1. SrPd₄Ag [F4̄3m], neutral vacant Ag site, calculated in a cell of 24 atoms: r2SCAN density of states within about 0.4 eV of the Fermi level 0.583 states/eV per atom
2. Ca₂Pt₂Ga [P1̄], substitutional Al impurity at the Ga site, substitution level 1/6: HSE06 density of states within about 0.4 eV of the Fermi level 0.279 states/eV per atom
3. HfTi₄N₅ [I4/mmm]: HISS density of states within about 0.4 eV of the Fermi level 0.320 states/eV per atom
4. Mo2SnSe6 [Cm], neutral Se-on-Mo antisite (site 2 of 2), 27-atom cell: HSE06 (remark: doubtful: the cells may differ in a second way, such as a distortion that only some of them made, so their differences needn't come from the stated change) density of states within about 0.4 eV of the Fermi level 0.111 states/eV per atom